Computed values

ordered RbAlSe$_{1.5}$S$_{0.5}$ in P1, no. 1, at 1 gigapascals | HSE06 | average volume per atom 30.0 Å^3/atom
C$_6$H$_{12}$CuN$_2$O$_8$ in P$\bar{1}$, no. 2 | r2SCAN | maximum site-projected spin moment 0.683 μ_B
Ga1 Mn1 Ni1 Pd1 in I$\bar{4}$m2, no. 119, (001) plane strained biaxially by +2% | PBEsol | lattice parameter a 3.891 Å | cell parameter along the c axis 6.893 Å | density 9.220 g/cm³ | mean nearest-neighbor separation 2.599 Å | smallest first-neighbour distance of gallium 2.599 Å | longest Ga bond length in the first coordination shell 2.752 Å
Fe4 Mn1 V5 in P4/mmm, no. 123 | PBEsol | lattice parameter a 2.838 Å | cell parameter along the c axis 14.18 Å | density 7.750 g/cm³ | mean nearest-neighbor separation 2.454 Å | smallest first-neighbour distance of iron 2.452 Å | longest Fe bond length in the first coordination shell 2.463 Å